DFT-PBEsol gives the orthorhombic HfTi2Ge (1 3 1) surface (space group #63) a surface energy of 2.04 J/m2.

DFT-r2SCAN gives the orthorhombic KEr2CuSe4 (1 3 0) surface (space group #63) a surface energy of 0.45 J/m2.

r2SCAN+U predicts that the tetragonal ZnMnSnO4 (1 1 0) surface (space group #91) has a surface energy of 1.16 J/m2.

r2SCAN+rVV10 predicts that the (210) surface of ZrCu4Ag (space group F-43m) has a surface energy of 2.22 J/m2.

r2SCAN+rVV10 predicts that the tetragonal BiOS (1 1 2) surface (space group #139) has a surface energy of 0.65 J/m2.

r2SCAN+rVV10 gives the orthorhombic BaSc2Te4 (0 0 1) surface (space group #62) a surface energy of 0.68 J/m2.

r2SCAN+rVV10 gives the hexagonal ThAu2 (0001) surface (space group #191) a surface energy of 1.47 J/m2.

r2SCAN+rVV10 predicts that the monoclinic In2Te2Se (0 1 0) surface (space group #9) has a surface energy of 0.41 J/m2.

DFT-r2SCAN gives the (110) surface of CdSiP2 (space group I-42d) a surface energy of 0.80 J/m2.

DFT-r2SCAN gives the tetragonal BaSe2S (1 0 2) surface (space group #113) a surface energy of 0.36 J/m2.

DFT-r2SCAN gives the orthorhombic Nb36CrSi23 (1 0 1) surface (space group #25) a surface energy of 2.42 J/m2.

DFT-r2SCAN gives the orthorhombic DyPdSn (1 0 0) surface (space group #62) a surface energy of 1.32 J/m2.

DFT-r2SCAN predicts that the orthorhombic Ca4Ag3Zn (0 0 1) surface (space group #25) has a surface energy of 0.54 J/m2.

DFT-r2SCAN gives the (103) surface of AgZn2BO4 (space group I-42m) a surface energy of 0.95 J/m2.

DFT-r2SCAN gives the rhombohedral CaSi(BO3)2 (10-14) surface (space group #148) a surface energy of 0.76 J/m2.

DFT-r2SCAN gives the (0001) surface plane of trigonal tricalcium dinitride (Ca3N2) (space group #164) a surface energy of 0.36 J/m2.

DFT-r2SCAN predicts that the orthorhombic perovskite calcium titanium oxide (1 2 1) surface has a surface energy of 1.17 J/m2.

DFT-r2SCAN gives the monoclinic NaErCl4 (1 1 0) surface (space group #13) a surface energy of 0.21 J/m2.

DFT-r2SCAN gives the cubic Y3GaN (2 1 0) surface (space group #221) a surface energy of 1.46 J/m2.

DFT-r2SCAN predicts that the trigonal MgCd7O8 (10-10) surface (space group #156) has a surface energy of 0.91 J/m2.

DFT-r2SCAN gives the monoclinic Na3Mg2SbS6 (1 0 -1) surface (space group #12) a surface energy of 0.38 J/m2.

DFT-r2SCAN gives the tetragonal Fe2NiB (2 3 1) surface (space group #82) a surface energy of 2.54 J/m2.

DFT-r2SCAN predicts that the orthorhombic MoTc2B (0 2 1) surface (space group #63) has a surface energy of 3.35 J/m2.

DFT-r2SCAN predicts that the (113) surface of Ni12Pt3Al (space group P4/mmm) has a surface energy of 2.05 J/m2.